First-principles data

Calculations on Cs$_2$Li$_2$ZrTe$_4$ (space group C2/m) with r2SCAN yield an E$_{form}$ of -1.24 eV per atom.
Calculations on Sr3CaPt (space group Pm-3m) with r2SCAN yield a mass per unit volume of 3.84 g/cm^3, an energy above the lowest-energy combination of other phases of 65 meV atom⁻¹, an E$_{coh}$ per atom of 3.06 eV per atom and a total density of states (TDOS) at E$_F$ of 0.60 per eV per atom.
Calculations on SrPdCl$_6$ (space group F$\bar{4}$3m) with r²SCAN+rVV10 yield an E$_{form}$ of -1.43 eV per atom.
Calculations on NaAlTe2 (space group I4/mcm) with r²SCAN+rVV10 yield a mass per unit volume of 4.42 g/cm^3, an energy above the lowest-energy combination of other phases of -5 meV atom⁻¹ and an E$_{coh}$ per atom of 3.28 eV per atom.
Calculations on Ra$_3$PdNH$_3$ (space group P6$_3$/m) with r2SCAN yield an atomic volume of 23.1 Å3/atom.
With r²SCAN+rVV10, we obtain for RbTlTe$_3$ (space group Cm) an E$_{form}$ of -0.54 eV per atom.
With r²SCAN+rVV10, we obtain for AuBr2Cl (space group Pnnm) an atomic volume of 30.4 Å3/atom.
Calculations on ZrPtSi (space group Pnma) with PBEsol, Reuss's bound at 300 K yield a B$_R$ (300 K, PBEsol) of 193 GPa.